Calculated properties

compound, system, method, remark, result
"Si0.5Ge0.5(100), with OH on each dimer's Si and H on its Ge, on alternate sides of the row", "band of the Si-O stretch of OH bonded to Si (mixed with the bend of OH bonded to Si; motion of the slab's own bonds; the higher in wavenumber of 2 such; one mode per cell) at the reacting site before the step O-H* + Hf(NMe2)4 → O-Hf(NMe2)3* + HNMe2, cell area 1.2 nm²", rev-vdW-DF2, one random arrangement of the alloy, mean length of the stretching bonds 1.677 Å
"hydroxylated monoclinic HfO2(-111), with 2.3 terminal OH and 2.3 bridging OH per nm²", "band of the Mo-O stretch of O bonded to Mo (one mode per cell) at the reacting site before the step O-MoF5* + H2O → O-MoF4(OH)* + HF (earlier: MoF6 binds at O-H and loses F as HF), 1.3 nm² cell", DFT (PBEsol), "other bonds also changed, which the equation doesn't show", mean length of the stretching bonds 1.669 Å
amorphous SiO2 with a surface OH density of 4.1 nm⁻², "band of the symmetric C-H stretch of CH2 bonded to C and N (the lower in wavenumber of 2 such; one mode per cell) at the reacting site before the step (O)2Hf(NEtMe)2* + H2O → (O)2Hf(NEtMe)(OH)* + HNEtMe (earlier: Hf(NEtMe)4 binds at O-H and loses NEtMe as HNEtMe, then the grafted group loses NEtMe as HNEtMe to another O-H), cell area 1.5 nm²", r²SCAN+rVV10, "one small patch, and a learned potential made the glass", mean length of the stretching bonds 1.103 Å; Cartesian force constant between the bond's two atoms (along the bond) 26.7 eV/Å²
"Ru(0001), with a quarter layer of O in hcp hollows (2×2)", "band of the C-H stretch of CH3 bonded to N (the 3rd highest in wavenumber of 4 such; one mode per cell) at the reacting site after the step Hf(NMe2)4 → Hf(NMe2)3* + NMe2*, 1.0 nm² cell", rev-vdW-DF2, the product may have lower forms, mean length of the stretching bonds 1.119 Å